Simulation summary

[LDA] CdSnAs2 in P-4m2, +2.4% biaxial strain in the (001) plane, other dimensions held: calculated band gap = 0.00 eV [expt.: unstrained CdSnAs2 (chalcopyrite, I-42d): band gap 0.26 eV]
[WC] MgAg₂SiS₄ in I4̄: calculated band gap = 1.80 eV
[DD-PBE0] NaSrSb in F-43m: calculated band gap = 2.25 eV
[HSE06] MgO in R3m: calculated band gap = 5.24 eV [expt.: MgO (Fm-3m): band gap 7.7 eV (approximate)]
[PBEsol] LaLuPS in R3m: calculated band gap = 0.00 eV
[r2SCAN+SOC] Hf₂PtAl₃ in Cmmm, on the lattice of Ti2PtAl3: calculated band gap = 0.00 eV
[r²SCAN] InGa2P2As in I-4m2, at 1.5 GPa: calculated band gap = 1.28 eV
[HISS] ordered Sn₀.₅Ge₀.₅O in P4/nmm, -1% uniaxial strain along [100]: calculated band gap = 1.53 eV
[HISS] CuAl in Pm3̄m, +1.6% biaxial strain in the (001) plane: calculated band gap = 0.00 eV [expt.: unstrained CuAl (body-centered orthorhombic): band gap 0 eV (metallic, no gap)]
[HISS+SOC] WCuAl in P3₁12: calculated band gap = 0.00 eV
[PBEsol] NbTiCN in R3m: calculated band gap = 0.00 eV
[PBEsol+U] GdPb₃ in R3̄m: calculated band gap = 0.00 eV
[RS-DDH] Al2CO in P-4m2, -2% biaxial strain in the (001) plane: calculated band gap = 1.91 eV
[r²SCAN] InAl4N2As3 in R3m, on the lattice of InGa4N2As3: calculated band gap = 0.00 eV
[r²SCAN] theta-Al₂O₃, at 3 GPa: calculated band gap = 5.70 eV [expt.: Al2O3 (θ, C2/m) at ambient pressure: band gap 7.4 eV]
[HISS] BeCd₃S₄ in P4̄3m, on the lattice of BeZn3S4: calculated band gap = 3.84 eV